DFT results

Compound; Symmetry; Theory; Result
monoclinic Co7Ga3; C2/m, no. 12; r²SCAN; stiffness coefficient c46 31.5 GPa
Y5CoRh4; P4/mmm; r²SCAN; "stiffness coefficient c11 164 GPa; stiffness coefficient c12 84.3 GPa; stiffness coefficient c13 72.7 GPa; stiffness coefficient c33 165 GPa; stiffness coefficient c44 39.4 GPa; stiffness coefficient c66 39.9 GPa"
SrCa5Sb4; C2/m; r²SCAN+rVV10; "stiffness coefficient c11 32.6 GPa; stiffness coefficient c12 31.5 GPa; stiffness coefficient c13 11.6 GPa; stiffness coefficient c22 72.6 GPa; stiffness coefficient c23 24.1 GPa; stiffness coefficient c33 85.0 GPa"
orthorhombic Ba6Ti5OS15; C2221, no. 20; r²SCAN; "stiffness coefficient c44 36.3 GPa; stiffness coefficient c55 22.0 GPa; stiffness coefficient c66 20.3 GPa"
triclinic Cs2Al2O(AsO4)2; P-1, no. 2; r²SCAN; "stiffness coefficient c44 12.0 GPa; stiffness coefficient c55 24.6 GPa; stiffness coefficient c66 20.3 GPa; stiffness coefficient c14 -1.6 GPa; stiffness coefficient c15 0.3 GPa; stiffness coefficient c16 1.6 GPa"
tetragonal ZnRuTaO6; P42nm, no. 102; r²SCAN; "stiffness coefficient c11 251 GPa; stiffness coefficient c12 182 GPa; stiffness coefficient c13 155 GPa; stiffness coefficient c33 395 GPa; stiffness coefficient c44 85.8 GPa; stiffness coefficient c66 177 GPa"
tetragonal Mg5ZrAu4; P4/mmm, no. 123; r²SCAN; "stiffness coefficient c11 116 GPa; stiffness coefficient c12 66.3 GPa; stiffness coefficient c13 73.9 GPa; stiffness coefficient c33 105 GPa; stiffness coefficient c44 61.0 GPa; stiffness coefficient c66 46.9 GPa"
Ba2CuF7; C2/c; r²SCAN; "stiffness coefficient c44 19.6 GPa; stiffness coefficient c55 16.2 GPa; stiffness coefficient c66 29.0 GPa; stiffness coefficient c15 8.5 GPa; stiffness coefficient c25 -0.6 GPa; stiffness coefficient c35 -7.6 GPa"